According to GGA-PBEsol, chalcopyrite AgGaSe2 (I-42d) has a lattice parameter a of 5.916 Å, a c of 11.10 Å, a volumetric mass density of 5.735 g/cm3, a mean NN distance of 2.469 Å, a smallest first-neighbour distance of gallium of 2.426 Å and a distance from gallium to the furthest atom in its first coordination sphere of 2.426 Å. Experiment gives AgGaSe2 (I-42d) a = 5.985, c = 10.9 Å (chalcopyrite, 298 K) and a density of 5.84 g/cm³ (chalcopyrite, X-ray).
At the GGA-PBEsol level, ordered Sn0.5Ge0.5 (R-3m, No. 166) ((0001) in-plane biaxial strain of +3%) shows a mean density of states in a window of roughly ±0.2 eV centred on EF of 0.201 states/eV per atom, an average band velocity magnitude at EF of 4.855 10⁵ m/s, a strain energy of 13.71 meV/atom and an average in-plane normal stress (+ tensile, − compressive) of 2.481 GPa.
At the MACE-MPA-0+D3(BJ) (machine-learned potential) level, In3Al2As5 (Cm) (-1.5% biaxial strain in the (100) plane) shows a V/N of 26 Å³/atom.
At the GGA-PBEsol level, stannite CZGeSe ((001) in-plane biaxial strain of +2%) shows a lattice parameter a of 5.673 Å, a c of 10.82 Å, a volumetric mass density of 5.543 g/cm3, a mean NN distance of 2.400 Å, a smallest first-neighbour distance of germanium of 2.433 Å and a distance from germanium to the furthest atom in its first coordination sphere of 2.433 Å. In experiments on unstrained Cu2ZnGeSe4 (stannite, I-42m), a = 5.61, c = 11.047 Å (300 K) and the density is 5.549 g/cm³ (300 K, X-ray).
At the GGA-PBE level, NiZnSn8 (C222, No. 21) (under biaxial strain of +1.5% in the (100) plane, other dimensions fixed) shows a mean NN distance of 2.775 Å, a smallest first-neighbour distance of zinc of 2.937 Å and a distance from zinc to the furthest atom in its first coordination sphere of 2.937 Å.
At the PET-OMAD-S (machine-learned potential) level, Mg2Al5 (I4/mmm, No. 139) (+1.2% [110] uniaxial strain) shows a V/N of 18 Å³/atom.
According to GGA-PBEsol, SbS2F (P42/mmc) has a mean density of states in a window of roughly ±0.2 eV centred on EF of 0.760 states/eV per atom.
At the GGA-PBEsol level, dinickel orthosilicate (Fd-3m, No. 227) (under biaxial strain of +2.4% in the (111) plane, other dimensions fixed) (remark: doubtful) shows a strain energy of 14.98 meV/atom.
At the GGA-PBE level, SrCdF4 (R-3m, No. 166) (remark: without LO-TO splitting) shows a highest optical phonon frequency at Γ of 317 cm⁻¹.
At the r²SCAN+D3(BJ) level, CdPSe3 (R-3) (+2% biaxial strain in the (0001) plane, other dimensions held) shows a mean NN distance of 2.329 Å, a smallest first-neighbour distance of cadmium of 2.852 Å and a distance from cadmium to the furthest atom in its first coordination sphere of 2.887 Å.
According to GGA-PBE, Y3Sc2AlN6 (P3m1, No. 156) (P3m1-ordered, unlike-pair fraction 21%) has a volumetric mass density of 5.131 g/cm3, a mean NN distance of 2.309 Å, a lattice parameter a of 3.301 Å and a c of 32.08 Å.
According to GW (G0W0 from PBE), Hf2ZrSiO8 (Pmm2, No. 25) (using the Hf2ZrTiO8 cell parameters) has a calculated band gap of 2.6 eV.
According to GGA-PBE, Na2WO4 (Fd-3m) (-3% uniaxial strain along [111]) has a calculated band gap of 5.1 eV.
According to LDA, Al5BN3P3 (Cm, No. 8) (at 3 gigapascals) has a mean density of states in a window of roughly ±0.4 eV centred on EF of 0.053 states/eV per atom.
According to GGA-PBEsol, InGaNSb (Pmm2, No. 25) (remark: doubtful: the pseudopotential, basis or grid may have caused an error) has a min. optical phonon freq. at Γ (imag. as negative) of -50.25 cm⁻¹.
At the SevenNet-0 (machine-learned potential) level, CdMnSSe (R3m, No. 160) ((0001) in-plane biaxial strain of -2%) shows a strain energy of 6.416 meV/atom and an average in-plane normal stress (+ tensile, − compressive) of -2.482 GPa.
According to optB88-vdW, Ru2Rh (Immm, No. 71) has a mean density of states in a window of roughly ±0.2 eV centred on EF of 1.118 states/eV per atom and an average band velocity magnitude at EF of 4.810 10⁵ m/s.
According to GGA-PBEsol, LaZn2Pt3 (Cmmm, No. 65) has a distance from platinum to the furthest atom in its first coordination sphere of 3.350 Å.
At the GGA-PBEsol level, HfGeSi4N8 (I-4, No. 82) shows an average electron effective mass of 0.52 m_e.
According to GGA-PBE, PdCuNiSn (F-43m, No. 216) has a mean density of states in a window of roughly ±0.2 eV centred on EF of 0.524 states/eV per atom and an average band velocity magnitude at EF of 6.776 10⁵ m/s.
At the PBE+D3(BJ) level, MoVS3Se (P3m1, No. 156) ((0001) in-plane biaxial strain of -1.2%) shows a total magnetic moment per atom of 0.1 μB/atom.
According to GGA-PBEsol, a nanosheet of Cr2PbGeI2 (in-plane strain: +1%, biaxial) (remark: doubtful) has a mean density of states in a window of roughly ±0.2 eV centred on EF of 0.418 states/eV per atom and a spin polarization ratio near the Fermi energy of 65.77 %.
According to LDA, ordered In0.75Ga0.125Al0.125N (P3m1, No. 156) ((0001) in-plane biaxial strain of +3%) has a lattice parameter a of 7.013 Å, a c of 5.406 Å, a volumetric mass density of 6.473 g/cm3, a mean NN distance of 2.012 Å, a smallest first-neighbour distance of aluminum of 1.880 Å and a distance from aluminum to the furthest atom in its first coordination sphere of 1.944 Å.
At the SevenNet-0 (machine-learned potential) level, ScInSi2O7 (C2) shows a V/N of 12 Å³/atom.
According to GGA-PBEsol, FePt3Ni2 (P2/m, No. 10) ((001) in-plane biaxial strain of +1.6%) has a distance from platinum to the furthest atom in its first coordination sphere of 2.721 Å and an ε⊥ (normal to the (001) plane) of -1.145 %.
At the GGA-PBE level, Sc5AlN6 (C2/m, No. 12) ((001) in-plane biaxial strain of -2%) shows a distance from nitrogen to the furthest atom in its first coordination sphere of 2.277 Å and an ε⊥ (normal to the (001) plane) of 0.928 %.
According to GW (G0W0 from PBE), wurtzite cadmium(II) selenide has a calculated direct band gap of 1.316 eV. Experiment gives it a band gap of 1.7 eV (hexagonal).
According to GGA-PBEsol, AgNa7O4 (R-3m) has an average electron effective mass of 0.44 m_e.
At the r²SCAN+D4 level, ordered Mg0.5Zn0.5Cl2 (C2/m, No. 12) ((100) in-plane biaxial strain of +0.8%) (remark: doubtful: it includes the strain energy of another functional's geometry) shows a strain energy of 1.063 meV/atom.
According to PET-OMat-S+D3(BJ) (machine-learned potential), CdHgSTe (P3m1) (+1.6% biaxial strain in the (0001) plane, other dimensions held) has a strain energy of 4.612 meV/atom and an average in-plane normal stress (+ tensile, − compressive) of 1.458 GPa.
At the PW91 level, MoRe (P3m1) shows a mean density of states in a window of roughly ±0.2 eV centred on EF of 1.129 states/eV per atom and an average band velocity magnitude at EF of 3.733 10⁵ m/s.
At the GGA-PBE level, alpha-gallium(III) phosphate (P3121, No. 152) (-1.5% [11-20] uniaxial strain) shows a strain energy of 0.689 meV/atom and an applied uniaxial stress (σ > 0 for tension) of -0.821 GPa.